Ge dangling bond backed by two Si and one Ge near the interface of SiO2 on relaxed Si0.5Ge0.5(001), 0.9 Å into the Si0.5Ge0.5 from interface 1, total charge 0, reaction: Ge-H + HF → Ge-F + H2 by RPBE + transition-state theory with a kT/h prefactor (remark: one path at one site in one model; not checked against measurements) → log10 of the zero-point-corrected forward rate per second (at 125 °C) -7.2, log10 of the zero-point-corrected forward rate per second (at 400 °C) 1.2, log10 of the zero-point-corrected reverse rate per second (at 125 °C) 2.5, log10 of the zero-point-corrected reverse rate per second (at 400 °C) 7.0
O vacancy near the polar 4H-SiC/SiO2 interfaces (model 3), 5.6 Å into the amorphous SiO2 from interface 1, the Si face, (0001), of 4H-SiC against SiO2, total charge 0, reaction: Si-Si + H2 → Si-H + H-Si by HISS + transition-state theory with a kT/h prefactor (remark: one path at one site in one model; may include a change elsewhere in the stack; not checked against measurements) → log10 of the zero-point-corrected forward rate per second (at 125 °C) -12.7, log10 of the zero-point-corrected forward rate per second (at 400 °C) -2.0, log10 of the zero-point-corrected reverse rate per second (at 125 °C) -33.2, log10 of the zero-point-corrected reverse rate per second (at 400 °C) -14.1
intact Hf–O bond close to the HfSiO4/Si(001) interface, 1.4 Å into the amorphous HfSiO4 from interface 1, the upper (001) face of Si against HfSiO4, total charge 0, reaction: Hf-O + H2 → Hf-H + H-O by r²SCAN + transition-state theory with a kT/h prefactor (remark: one path at one site in one model; not checked against measurements) → log10 of the zero-point-corrected forward rate per second (at 125 °C) -20.9, log10 of the zero-point-corrected forward rate per second (at 400 °C) -6.9, log10 of the zero-point-corrected reverse rate per second (at 125 °C) 10.2, log10 of the zero-point-corrected reverse rate per second (at 400 °C) 11.6